r2SCAN+rVV10 run on Ru(EtCp)2 adsorbed on hydroxylated wurtzite ZnO(10-10), with 3.0 terminal OH, 3.0 bridging OH and 3.0 H2O per nm², coverage 0.75 per nm², intact (remark: not checked against measurements) finished: ΔE_ads (negative means binding) = -0.97 eV
ωB97M-V//r2SCAN+rVV10 run on SiH2(NEt2)2 adsorbed on hydroxylated monoclinic HfO2(-111), with 2.3 terminal OH, 2.3 bridging OH and 2.3 H2O per nm², intact molecule, surface coverage 0.57 nm^-2 (remark: not checked against measurements) finished: ΔE_ads (negative means binding) = -1.13 eV
HSE06-D3//r2SCAN+rVV10 run on Ta(NtBu)(NEt2)3 adsorbed on bare MgO(100), intact molecule, surface coverage 0.57 nm^-2 (remark: not checked against measurements) finished: ΔE_ads (negative means binding) = -1.72 eV
vdW-DF2 run on SiMe4 adsorbed on Ir(111), with a quarter layer of O in fcc hollows (2×2), intact molecule, surface coverage 0.98 nm^-2 (remark: not checked against measurements) finished: ΔE_ads (negative means binding) = -0.46 eV
r2SCAN+rVV10//rev-vdW-DF2 run on CH3CCH adsorbate on Ru(0001) (remark: the same calculation in rev-vdW-DF2 missed its lab check) finished: binding energy to the surface (negative if bound) = -3.38 eV, ΔE_form (ref. CH4(g) and H2(g)) = 1.93 eV
r2SCAN+rVV10 run on AlEt3 adsorbed on hydroxylated hexagonal La2O3(0001), with 10.0 OH per nm², coverage 0.83 per nm², intact (remark: not checked against measurements; one of several forms of this termination; counts from the monomer, though the vapour can be largely dimers; the surface is metastable, as it has a lower form) finished: ΔE_ads (negative means binding) = -2.46 eV
rev-vdW-DF2//r2SCAN+rVV10 run on Ta(NMe2)5 adsorbed on Si(111), with one H on each top Si atom, coverage 0.87 per nm², intact (remark: not checked against measurements) finished: ΔE_ads (negative means binding) = -0.60 eV
HSE06-D3//r2SCAN+rVV10 run on ClF3 on the dehydroxylated, siloxane-bridged α-quartz SiO2(0001) surface, intact molecule, surface coverage 0.70 nm^-2 (remark: not checked against measurements) finished: ΔE_ads (negative means binding) = -0.29 eV
RPBE-D3//r2SCAN+rVV10 run on Hf(OiPr)4 adsorbed on amorphous Al2O3 with 7.2 OH per nm², intact molecule, surface coverage 0.45 nm^-2 (remark: not checked against measurements; one small patch, and a learned potential made the glass; counts from the monomer, though the vapour can be largely dimers; the surface is metastable, as it has a lower form) finished: ΔE_ads (negative means binding) = -2.14 eV
ωB97M-V//r2SCAN+rVV10 run on dicobalt hexacarbonyl tert-butylacetylene adsorbed on bare Ge(100), with buckled dimers (p(2×2)), coverage 0.78 per nm², intact (remark: the same calculation in r2SCAN+rVV10 missed its lab check; partly dissociated, with a bond stretched by over 18%) finished: ΔE_ads (negative means binding) = -1.76 eV
rev-vdW-DF2 run on adsorbed SiBr3CH3 on the Si termination of C49-TiSi2(021) (indexed with a < c < b) (remark: this method missed its lab check) finished: binding energy to the surface (negative if bound) = -0.45 eV, formation energy relative to CH4(g), SiH4(g), HBr(g) and H2(g) = -2.70 eV
RPBE-D3//r2SCAN+rVV10 run on Ta(NtBu)(NEt2)3 adsorbed on hydroxylated bixbyite Y2O3(111), with 3.1 bridging OH per nm², intact molecule, surface coverage 0.52 nm^-2 (remark: not checked against measurements) finished: ΔE_ads (negative means binding) = -1.48 eV